| Crystal | Case | Functional | Remark | Result |
|---|---|---|---|---|
| decomposition of adsorbed IrO(chd) to adsorbed IrO and adsorbed 1,3-cyclohexadiene on Ir(111) | chd: 1,3-cyclohexadiene | harmonic transition-state theory on r²SCAN+rVV10//rev-vdW-DF2 | the same calculation in rev-vdW-DF2 missed its lab check on barriers; an adsorbate's ring lies on the surface, and has nearly left its metal | log10 of the forward rate constant in s⁻¹ (200 °C) -4.3; log10 of the forward rate constant in s⁻¹ (300 °C) -1.4; log10 of the forward rate constant in s⁻¹ (400 °C) 0.6 |
| elementary step Pt(CH3)2(CO)2* + O* → Pt(CH2)(CH3)(CO)2* + OH* on Pt(111) | - | harmonic transition-state theory on RPBE//rev-vdW-DF2 | - | log10 of the forward rate constant in s⁻¹ (200 °C, per site at unit coverages) -4.5; log10 of the forward rate constant in s⁻¹ (300 °C, per site at unit coverages) -1.5; log10 of the forward rate constant in s⁻¹ (400 °C, per site at unit coverages) 0.6 |
| breakdown of Rh(CH2CHCH2)(CO)2* into Rh(CH2CHCH2)(CO)* and CO* on an Rh(211) surface carrying a preadsorbed O layer of 7.5 atoms per nm² | surface cell area 1.07 nm² | harmonic transition-state theory on r²SCAN+rVV10//rev-vdW-DF2 | the same calculation in rev-vdW-DF2 missed its lab check on clean surfaces' barriers; the layer rearranges into a higher form than its reference, and a lower one may exist; the slab's lower magnetic state isn't used; may be too fast, as any rise to the separated fragments isn't counted | log10 of the forward rate constant in s⁻¹ (200 °C) 9.3; log10 of the forward rate constant in s⁻¹ (300 °C) 10.0; log10 of the forward rate constant in s⁻¹ (400 °C) 10.6; log10 of the reaction probability per collision from the gas (300 °C, if the layer doesn't block it) 0.0 |
| elementary step SiH3Cl* → SiH3* + Cl* on tetragonal MoSi2(112) (Si termination) with CO pre-adsorbed at 9.7 per nm² | surface cell area 1.24 nm² | harmonic transition-state theory on r²SCAN+rVV10//rev-vdW-DF2 | the same calculation in rev-vdW-DF2 missed its lab check on clean surfaces' barriers; the surface itself rearranges; the layer rearranges into a lower form than its reference; an adsorbed state may be short-lived; the layer has a lower arrangement that the search missed; counts from the reactant's rearranged layer; the top may be too high, as its layer is in a higher form than the reactant's; may include a further rebuilding of the surface; only an estimate, as no saddle converged | log10 of the forward rate constant in s⁻¹ (200 °C) -10.0; log10 of the forward rate constant in s⁻¹ (300 °C) -6.3; log10 of the forward rate constant in s⁻¹ (400 °C) -3.7 |